Compound	Symmetry	Method	Remark	Ionisation potential of the most stable crystal face from one-shot GW [eV]	Electron affinity χ at the G_0W_0 level [eV]
InAlN2(10-10) surface	P3m1, no. 156	band alignment in G0W0 (on r2SCAN's bands)	from the mean of two faces 2.1 eV apart	6.14	3.78